[RPBE] MgTiO3 (C2/m), neutral O vacancy (5-fold site), 30-atom cell, from the pure elements: defect formation energy = 5.9 eV
[PBE+D3(BJ)] lead cadmium telluride PbCdTe2 (R3m, No. 160): mean electron mass = 0.26 m_e
[DFT-PBEsol] tungsten silicide WSi2, (110) thin film, around 11 angstroms thick, outermost tungsten swapped out for molybdenum: mean distance to the nearest neighbour = 2.540 Å, height between the outermost atoms = 9.084 Å, distance from a replaced site to the nearest atom of the rest of the film = 2.498 Å
[DFT-PBE] CrTiBr5Cl, two-dimensional (2D) nanosheet: ionization energy = 5.0 eV
[DFT-PBE] tungsten oxide WO3 (Cmcm, No. 63), fluorine dopant on an oxygen site (FO) (next to 2 W), 16.7% F-doped: lattice constant a = 5.402 Å, lattice constant b = 5.402 Å, lattice constant c = 7.918 Å, mean distance from the doped site to its 2 nearest neighbours = 2.086 Å, change in volume per atom = 0.434 %
[WC] B32 ZnLi (111) surface, 17.8 Å slab (remark: doubtful: the k-mesh, or the interpolation on it, may be too coarse): density of states within about 0.2 eV of the Fermi level = 0.353 states/eV per atom
[DFT-PBEsol] TiMoC (P3m1), (11-20) surface, 6.0 Å film: mean distance to the nearest neighbour = 2.037 Å, distance between the film's outermost nuclei = 4.494 Å, shortest distance between two atoms = 1.968 Å
[DFT-PBE] titanium tin oxide TiSnO4, (010) thin film, approximately 10 Å in thickness, {110}-oriented with respect to the parent tetragonal axes: electron affinity = 5.6 eV
[PET-OMat-S+D3(BJ) (machine-learned potential)] Janus SnSSe (P3m1), sheet, 5 layers: cleavage energy = 0.4 J/m2
[DFT-PBE] Bi6Te6SeS2, sheet (remark: doubtful: it includes the strain energy of another functional's geometry): energy of formation = -0.3 eV/atom
[vdW-DF2] In-Au-Ni-Sn compound InAuNiSn (P3m1, No. 156), (11-20) facet, 4.2 Å slab: work function = 4.3 eV
[DFT-PBE] Sc2GaN3 (P-3m1), (10-10) surface, 5.5 Å film: electron affinity = 3.3 eV